The band of the wag of AsH2 bonded to Ge (one mode per cell) at the reacting site after the step AsH3(g) → AsH2* + H* (at the two atoms of one dimer (bare Ge and bare Ge)) on pristine Ge(001)(2×1) (2.6 nm² surface cell) was studied in DFT (PBEsol) (remark: the product may have lower forms), where its harmonic vibrational frequency equals 553 cm^-1.
Vanadium at the Hf position in hafnium(IV) silicate (space group I41/amd, #141) (spin-polarized, total moment 0 μB at charge state +1 and 1 μB at charge state 0) was studied in HISS (remark: such values missed their lab check), where its E(q = +1, R_eq of q = 0) − E(q = +1, R_eq of q = +1) equals 0.88 eV, its Huang–Rhys factor in charge state +1, starting from the geometry of charge state 0 equals 17, its effective phonon energy at charge +1, +1/0 configuration coordinate equals 41 meV, its E(q = 0, R_eq of q = +1) − E(q = 0, R_eq of q = 0) equals 0.95 eV, its Huang–Rhys factor in charge state 0, starting from the geometry of charge state +1 equals 18 and its effective phonon energy at charge 0, +1/0 configuration coordinate equals 42 meV.
Within HSE06 on r²SCAN geometries, an H atom (of a hydroxyl; nearest O at 0.970 and 2.68 Å; its O has Zn at 2.00 Å (which has 4 O), Zn at 2.03 Å (4 O), Zn at 2.13 Å (4 O)) at interstitial H (charge -1; as a hydroxyl; nearest metals Zn at 2.3 Å, In at 2.4 Å, Zn at 2.5 Å, Zn at 2.6 Å and In at 3.1 Å) in amorphous In-Zn oxide (In:Zn = 1:2) (remark: such values missed their lab check, which had only other elements; a learned potential made the glass; it may ionize in a larger cell; metals trap two of the electrons, and in HSE06 such forms are almost never as stable as charge +1; includes a lasting rearrangement of the glass) is found to have a ²H quadrupolar coupling constant (C_Q) of 0.290 MHz and an EFG tensor asymmetry of 0.03.
Within r2SCAN meta-GGA, the (100) hafnium(IV) oxide surface (space group Pca21, #29) (polar orthorhombic structure, axes b < c < a, 15.7 Å slab, cut between atomic planes 0.17 Å apart, with O outermost on both sides, reconstructed in a cell of 7.13 × 7.13 Å, on one of the slab's two faces, for the O atom 0.04 Å below the outermost atom) (remark: may depend on the slab's thickness; not fully relaxed) is found to have a q_Bader of -1.28 e and a minimum O-Hf distance of 1.981 Å.
Si at the N position in Al7BN8 (space group Cm, #8) (ordered alloy, Wyckoff position 2a, neighbors: 1 B + 3 Al, mean distance 1.83 Å) was studied in r2SCAN meta-GGA, where its Q_Bader(Si), q = +5 equals 1.62 e, its Q_Bader(Si), q = +4 equals 0.87 e, its Q_Bader(Si), q = +3 equals 0.19 e, its Q_Bader(Si), q = 0 equals -1.12 e and its Q_Bader(Si), q = -1 equals -1.67 e.
Within transition-state theory on HSE06-D3(BJ)//r²SCAN+rVV10 with a ωB97M-V cluster correction, the reaction O-H* + O-GaCl2* → (O)2GaCl* + HCl (later ligand exchange; following O-H* + GaCl3 → O-GaCl2* + HCl; the grafted Ga is bonded to one O and one OH of the surface) on OH-terminated amorphous SiO2 (4.1 OH nm⁻²) (cell area 1.45 nm²) (remark: r2SCAN+rVV10 missed its lab check on barriers; one patch of a glass that a learned potential made; the products lie above the transition state) is found to have a log10 of the barrier-crossing rate constant (k in s⁻¹) at 100 °C of -5.2, a log10 of the barrier-crossing rate constant (k in s⁻¹) at 200 °C of -1.3, a log10 of the barrier-crossing rate constant (k in s⁻¹) at 300 °C of 1.3 and a log10 of the barrier-crossing rate constant (k in s⁻¹) at 400 °C of 3.1.
Within a mean-field microkinetic model on rev-vdW-DF2 (worse than guessing on published processes), thermal ALD of NiAl on Al-terminated NiAl(100) from Ni(CO)4, then Al(CH3)2Cl, then H2 (doses: 10 Pa for 2 s then 100 Pa for 10 s then 100 Pa for 10 s, with 5 s purges) (remark: this model missed its lab check; growth from the precursor alone may be false; the model has no sink for the precursor's carbon, so any that stays limits growth; saturation is unsure, as dense layers rebuild the surface; no growth of NiAl, with solid C favoured; that may be false, as this functional puts deposition too far uphill; not yet steady) is found to have a net per-cycle Al growth at 200 °C of 0.054 atoms/nm² and a net per-cycle Ni growth at 200 °C of 0.051 atoms/nm².
the gas-phase dissociative electron attachment e⁻ + AsMe2(OSiMe3) → AsMe(OSiMe3)⁻ + CH3 was studied in r²SCAN-D4//ωB97X-D3(BJ) (remark: not checked against measurements), where its 0 K thermochemical threshold energy equals 1.70 eV.
Within DFT (PBEsol), the band of the Mo-Cl stretch of Cl bonded to Mo and W (one mode per cell) at the reacting site after the step MoCl4* → MoCl3* + Cl* (earlier: MoCl5 dissociates at its bond to Cl) on clean W(110) (1.1 nm² surface cell) (remark: not checked against measurements; the product may have lower forms) is found to have an IR intensity per cell from the dynamic dipole normal to the surface of 2.0 km/mol.
Within r²SCAN+rVV10, the ligand transfer Cl* + Hdmae → dmae* + HCl (dmae = 2-dimethylaminoethoxide), which hands dmae to a top Ni atom (originally bonded to 5 Cl) on NiCl2(10-14) (1.44 nm² cell) (remark: the product has a lower form) is found to have an equilibrium length of the newly formed O-Ni bond in the optimized product structure of 1.97 Å.
Within G0W0@ωB97X-D3(BJ)//ωB97X-D3(BJ), gaseous ReO2(OH) (name: hydroxodioxorhenium) (remark: not checked against measurements) is found to have an ionisation energy of occupied level 13, counted from the highest, degenerate levels grouped of 32.6 eV.
Within HSE06 hybrid DFT, an O vacancy near the interface of nitrided SiO2 on 4H-SiC(11-20) (2.0 Å into the amorphous SiO2 from interface 1, at a site bonded to 2 Si) (remark: one site in one model) is found to have a net spin moment, q = +1 of 1 μ_B, a d(Si–Si), shortest across the vacancy in the +1 charge state of 4.09 Å and a highest Hirshfeld atomic spin density, on Si, q = +1 of 0.63 μ_B.